Computed values

perovskite KZnF3, 10 GPa | DFT (LDA) | calculated band gap: 3.99 eV
SrCu3SO3 [Pm, no. 6] | DFT (PBEsol) (remark: doubtful: the cell and its end members may not have kept one structure) | energy of mixing from SrCu3O4 and SrCu3S4 in the Cmmm structure: 77.95 meV/atom
CaAuAg3 [I4mm, no. 107] | r2SCAN+D3(BJ)-ATM | formation energy: -0.26 eV per atom
Ti6HfNb2In3 [Cmmm, no. 65], ε_biax = +2.4% in the (001) plane | PET-OMat-S (machine-learned potential) | energy relative to the unstrained cell: 6.044 meV/atom | mean in-plane stress, positive in tension: 2.293 GPa
ScRh2Pt [P4/mmm, no. 123] | DFT (PBEsol) | lowest optical phonon at the zone centre (negative if imaginary): 152.1 cm⁻¹ | resistivity from phonons at 300 K (in the basal plane): 12.24 μΩ cm | resistivity from phonons at 300 K (along c): 10.86 μΩ cm | electron-phonon coupling constant λ: 0.348 | electrons' mean free path at 300 K: 6.865 nm
ordered Zn0.75Cd0.25S0.25Se0.5Te0.25 [P1, no. 1] | TPSSh (remark: doubtful: it includes the strain energy of another functional's geometry) | energy of mixing from Zn4SSe2Te and Cd4SSe2Te in the I-4 structure: 6.560 meV/atom
Cs2CdTe2 [Ibam, no. 72] | r2SCAN+D3(BJ)-ATM | mean electronic relative permittivity: 4.309 | long-wavelength refractive index (mean over directions): 2.076
NiSi2 [Fm-3m, no. 225], ε_biax = +2.4% in the (111) plane | hybrid DFT (HSE06) | calculated band gap: 0.00 eV